compound  space group  theory  remark  calculated energy gap [eV]
monoclinic Pt6Mn5Cu  C2/m  HSEsol  not the ground state  0.00
tetragonal Au5CoNi2  I4/mmm  DFT-LDA  -  0.00